Calculated properties

According to LAK on r2SCAN geometries, an O atom (bonded to 1 In, 1 Ga and 2 Zn; 3.74 Å from the defect) at interstitial H (charge +1; as a hydroxyl; nearest metals Ga at 2.4 Å, In at 2.7 Å, Ga at 2.8 Å, Zn at 2.9 Å and Ga at 2.9 Å) in underdense amorphous InGaZnO4 of density 5.53 g/cm³ (remark: such values missed their lab check; a learned potential made the glass) has a nuclear quadrupole coupling constant C_Q of ¹⁷O of 1.11 MHz.